| Crystal | Symmetry | Method | Magnetic moment [μB/atom] |
|---|---|---|---|
| orthorhombic CaEuGd2O5 | Cmcm | DFT-PBE | 0.00 |
| fluoroperovskite caesium calcium fluoride | - | r2SCAN+rVV10 | 0.00 |